Pt5InP (P4/mmm, no. 123), dilute F-on-P substitution
functional: r2SCAN
ΔH_sol at saturation: 4.30 eV
volume change: 2.2 Å³ per solute atom

CuAu-type NiPt, Ge in dilute solid solution
functional: r2SCAN
remark: it replaces Ni
ΔH_sol at saturation: 0.25 eV
volume change: 4.0 Å³ per solute atom

Ti3SiN (Cmcm, no. 63), Co in dilute solid solution
functional: r2SCAN
remark: it replaces Si
ΔH_sol at saturation: 0.64 eV
volume change: -0.2 Å³ per solute atom
impurity moment μ_imp: 1.4 μB

NiCu3 (Pm-3m, no. 221), Co in dilute solid solution
functional: r2SCAN
remark: it replaces Cu
ΔH_sol at saturation: 0.38 eV
volume change: 0.3 Å³ per solute atom
impurity moment μ_imp: 2.1 μB

L10 MnGa, Al in dilute solid solution
functional: r2SCAN
remark: it replaces Ga
ΔH_sol at saturation: 0.00 eV
volume change: -0.5 Å³ per solute atom

β-ZrSi (Cmcm, no. 63), Sn in dilute solid solution
functional: r2SCAN
remark: it replaces Si
ΔH_sol at saturation: 0.95 eV
volume change: 10.6 Å³ per solute atom

tau-MnAl (P4/mmm, no. 123), Rh in dilute solid solution
functional: r2SCAN
remark: it replaces Mn
ΔH_sol at saturation: 0.49 eV
volume change: 0.0 Å³ per solute atom
impurity moment μ_imp: 0.2 μB

rock-salt SnTe (Fm-3m), dilute Ta solute
functional: r2SCAN+rVV10
remark: it replaces Sn
ΔH_sol at saturation: 2.34 eV
volume change: -18.9 Å³ per solute atom
impurity moment μ_imp: 1.7 μB